- amorphous phase of In-Ga-Zn-O with 1:3:6 cation stoichiometry, Zn atom (with a share of the trapped electrons; neighbours O at 1.95, 2.06 and 2.10 Å; nearest metal Zn at 2.42 Å; 2.85 Å from the defect) at interstitial H (charge -1; as a hydroxyl; nearest metals Zn at 2.6 Å, Zn at 2.7 Å, Zn at 2.9 Å, Ga at 3.0 Å and In at 3.2 Å): r²SCAN (remark: not checked against measurements; a learned potential made the glass; it may ionize in a larger cell; metals trap two of the electrons, and in HSE06 such forms are almost never as stable as charge +1; without the cell's charged background, about 0.2 eV higher per unit of positive charge; with the core hole its sign may differ) ΔEB(Zn 1s, initial state) with respect to the pristine-film Zn average 0.63 eV, ΔEB(Zn 1s, initial state) with respect to the same site in the defect-free cell 0.54 eV
- β-Si3N4(0001) with 6.0 NH2/nm² and 6.0 NH/nm², band of the rock of NH2 bonded to Si (5 modes per cell) at the reacting site before the step Ru(dmbd)(CO)3 → Ru(dmbd)(CO)2* + CO (dmbd = 2,3-dimethylbutadiene), cell covering 1.5 square nanometres: r2SCAN+rVV10 (remark: such values missed their lab check in r2SCAN+rVV10) lower end of the band's harmonic frequency range 870 cm⁻¹, upper end of the band's harmonic frequency range 909 cm⁻¹, harmonic frequency ω seen with the IR field perpendicular to the surface plane 902 cm⁻¹, IR frequency in the harmonic approximation, with the E-field along the surface 878 cm⁻¹
- (101) surface of α-cristobalite SiO2 with a single-silanol density of 4.9 nm⁻², etch step (*O)SiF3 + HCl(g) + NH3(g) → *OH + NH3(g) + SiClF3(g) (HCl breaking the last Si-O back bond, with NH3 as the proton's relay; once the site has reacted with 2 HF), computational cell spanning 1.63 nm² in the surface plane: HSE06-D3(BJ)//r2SCAN+rVV10 with a CCSD(T) cluster correction (remark: not checked against measurements) net energy change from isolated reactants to isolated products 0.67 eV, ΔE (separated reactants → adsorbed products) -0.39 eV
- monoclinic Ga2O3, defect pair of Al incorporated on the Ga sublattice and Be incorporated on the Ga sublattice (Al_{Ga}–Be_{Ga}), charge 0, spin 1/2, on the Ga site with 4 O at a mean 1.84 Å and the Ga site with 6 O at a mean 2.00 Å, about C1 symmetry, nucleus: Al with 6 O at 1.88 to 2.00 Å, part of the defect, 4.68 Å from the atom with the most spin: HSE06 ²⁷Al CQ 2.33 MHz, η 0.18, Voronoi atomic spin population ρ 0.000 electrons
- antipolar Pbca phase of Hf0.75Zr0.25O2 with Ca substituted on 6.25% of the cation sites and 3.12% of the O sites vacant for charge compensation, fully relaxed Hf23Zr7Ca2O62 supercell, one special quasi-random structure: r2SCAN+rVV10 cell volume per cation 33.42 Å³
- OH/H-terminated Ge(100)-(2×1) (one of each per dimer, all OH on the same side of the dimer row), C atom (in C2H6Ga; bonded to 3 H and Ga; one of 2 alike) of the adsorbed product of the step O-H* + GaMe3 → O-GaMe2* + CH4, at a coverage of 0.78/nm²: PBEsol ΔSCF on r2SCAN+rVV10 geometries (remark: its lab check passed, but had no case like this; the product may have lower forms) BE(C 1s) relative to E_vac of the surface prior to adsorption (single-line experimental calibration) 288.41 eV
- amorphous phase of In-Ga-Zn-O with 1:3:2 cation stoichiometry, Ga atom (bonded to 5 O at 1.87 to 2.02 Å), melt-quench model no. 8, without defects: HSE06 on r2SCAN geometries (remark: such values missed their lab check; a learned potential made the glass) ⁷¹Ga quadrupole coupling C_Q (eQV_zz/h) 10.2 MHz
- Hf(NEtMe)4 adsorbed on Si(111), with one Cl on each top Si atom, adsorbed without dissociation, 0.65/nm²: HSE06-D3//r2SCAN+rVV10 (remark: not checked against measurements; the gap nearly closes, so it's sensitive to the cell and method) adsorption energy (negative if bound) -0.74 eV